Calculated properties

crystal & space group & case & theory & average volume per atom [A^3/atom] \\
\hline
CdSnPAs & No. 24 & - & PET-OMAD-S (machine-learned potential) & 26 \\
SrMg$_{2}$InAl & No. 107 & - & PET-OMAD-S (machine-learned potential) & 26 \\
Co3Ni & Pm-3m & at 1.5 GPa & HSE06 & 11 \\
Ta$_{2}$PtPd & No. 65 & +1.5% biaxial strain in the (001) plane & optB88-vdW & 17 \\
VTa & P4/nmm & - & PBEsol & 15 \\
BaSr$_{2}$CaSe$_{4}$ & No. 10 & -3% uniaxial strain along [100] & mBEEF & 31 \\
Pt$_{6}$AuAs & No. 225 & - & PBEsol & 15 \\
Cs3RbAu2Bi2 & Pm & - & r2SCAN+SOC & 43 \\